1. GeSi2 (P-3m1), +1.2% uniaxial strain along [1-100]: GFN1-xTB (tight binding) mean atomic volume 22.8 Å3/atom
2. monoclinic SnTi$_{2}$Pb$_{3}$O$_{9}$ (No. 6): rSCAN (remark: doubtful) reciprocal of the direction-averaged inverse hole effective mass 0.616 m_e
3. tetragonal AlYN$_{2}$ (No. 115): r2SCAN effective mass of electrons 0.32 m_e
4. FeNiB2 (I-4m2), -3.6% biaxial strain in the (001) plane: PBE mean atomic volume 7.7 Å3/atom